{"compound": "splitting of AlH₂(CH₃)* into AlH₂* and CH₃* on the NiAl(100) surface with aluminum as the outermost layer", "method": "harmonic transition-state theory on optB88-vdW//rev-vdW-DF2", "remark": "the same calculation in rev-vdW-DF2 missed its lab check on barriers; no saddle was found on the path", "log10 of the rate constant of the forward reaction in s⁻¹ at 200 °C": 5.9, "log10 of the rate constant of the forward reaction in s⁻¹ at 300 °C": 7.2, "log10 of the rate constant of the forward reaction in s⁻¹ at 400 °C": 8.0, "log10 of the backward rate constant in site⁻¹ s⁻¹ at 300 °C and unit coverages": 5.9, "common logarithm of the reaction probability per molecule striking the surface from the gas at 300 °C": 0.0}
{"compound": "the reaction Cu(CF2C(O)CHC(CF3)O)* → Cu* + CF2C(O)CHC(CF3)O* on Al/Cu-terminated η2-CuAl(001) (axes b < c < a)", "method": "harmonic transition-state theory on rev-vdW-DF2", "remark": "this method missed its lab check on barriers; DFT didn't follow the whole path", "log10 of the rate constant of the forward reaction in s⁻¹ at 200 °C": 6.9, "log10 of the rate constant of the forward reaction in s⁻¹ at 300 °C": 7.9, "log10 of the rate constant of the forward reaction in s⁻¹ at 400 °C": 8.6, "log10 of the backward rate constant in site⁻¹ s⁻¹ at 300 °C and unit coverages": 6.0}
{"compound": "reaction CH3OH* → CH3* + OH* on Mo(110) precovered with 1.1 PhMe per nm²", "system": "cell cross-section 1.75 nm^2", "method": "harmonic transition-state theory on r2SCAN+rVV10//rev-vdW-DF2", "remark": "the same calculation in rev-vdW-DF2 missed its lab check on clean surfaces' barriers", "log10 of the rate constant of the forward reaction in s⁻¹ at 200 °C": 5.0, "log10 of the rate constant of the forward reaction in s⁻¹ at 300 °C": 6.5, "log10 of the rate constant of the forward reaction in s⁻¹ at 400 °C": 7.6, "log10 of the backward rate constant in site⁻¹ s⁻¹ at 300 °C and unit coverages": -12.8}
{"compound": "the reaction CoCp2* → Co(Cp)* + (Cp)* on Co/Si-terminated CoSi(100) precovered with 14.1 Si per nm²", "system": "1.56 nm² cell", "method": "harmonic transition-state theory on r2SCAN+rVV10//rev-vdW-DF2", "remark": "the same calculation in rev-vdW-DF2 missed its lab check on clean surfaces' barriers; the energy of spin polarization is rev-vdW-DF2's; DFT didn't follow the whole path; the slab's lower magnetic state isn't used; may be too fast, as any rise to the separated fragments isn't counted; may be off by tenths of an eV, from the treatment of spin", "log10 of the rate constant of the forward reaction in s⁻¹ at 200 °C": -3.5, "log10 of the rate constant of the forward reaction in s⁻¹ at 300 °C": -0.6, "log10 of the rate constant of the forward reaction in s⁻¹ at 400 °C": 1.4}
{"compound": "surface reaction Zr(CH₃)* → Zr(CH₂)* + H* on aluminum-terminated D023-ZrAl₃(110)", "method": "harmonic transition-state theory on RPBE//rev-vdW-DF2", "remark": "the barrier may be too low, as DFT didn't follow the whole path", "log10 of the rate constant of the forward reaction in s⁻¹ at 200 °C": 0.2, "log10 of the rate constant of the forward reaction in s⁻¹ at 300 °C": 2.1, "log10 of the rate constant of the forward reaction in s⁻¹ at 400 °C": 3.4, "log10 of the backward rate constant in site⁻¹ s⁻¹ at 300 °C and unit coverages": 7.8}
{"compound": "cleavage of Si₃H₈* into SiH₃SiH₂SiH₂* and H* on the (111) face of Ni/Si-terminated NiSi predosed with 0.6 iPr-dad per square nanometre", "system": "1.54 nm² cell, iPr-dad: 1,4-diisopropyl-1,4-diazabutadiene", "method": "harmonic transition-state theory on RPBE//rev-vdW-DF2", "remark": "an adsorbed state may be short-lived; getting through the layer probably has a higher barrier; no saddle, as the path falls straight to the products; the reactant is unbound in this method, so this means little", "log10 of the rate constant of the forward reaction in s⁻¹ at 200 °C": 10.3, "log10 of the rate constant of the forward reaction in s⁻¹ at 300 °C": 10.5, "log10 of the rate constant of the forward reaction in s⁻¹ at 400 °C": 10.6}
{"compound": "the reaction CH3O* + NH3* → CH3OH* + NH2* on Hf/N-terminated HfN(100)", "method": "harmonic transition-state theory on r2SCAN+rVV10//rev-vdW-DF2", "remark": "the same calculation in rev-vdW-DF2 missed its lab check on barriers; a lower minimum lies just before the saddle", "log10 of the forward rate constant in site⁻¹ s⁻¹ at 200 °C and unit coverages": 0.8, "log10 of the forward rate constant in site⁻¹ s⁻¹ at 300 °C and unit coverages": 2.6, "log10 of the forward rate constant in site⁻¹ s⁻¹ at 400 °C and unit coverages": 4.0}
{"compound": "reaction Ni(CH2CHCH2)2* → Ni(CH2CHCH2)* + CH2CHCH2* on Ni-terminated δ-Ni2Si(100) (axes b < a < c) precovered with 22.9 Ni per nm²", "system": "cell cross-section 1.05 nm^2", "method": "harmonic transition-state theory on r2SCAN+rVV10//rev-vdW-DF2", "remark": "the same calculation in rev-vdW-DF2 missed its lab check on clean surfaces' barriers; may include the slab's own magnetism; close to its periodic image, so may depend on the cell's size; an adsorbed state may be short-lived; no saddle, as the path falls straight to the products; may be too fast, as any rise to the separated fragments isn't counted", "log10 of the rate constant of the forward reaction in s⁻¹ at 200 °C": 11.5, "log10 of the rate constant of the forward reaction in s⁻¹ at 300 °C": 11.6, "log10 of the rate constant of the forward reaction in s⁻¹ at 400 °C": 11.7}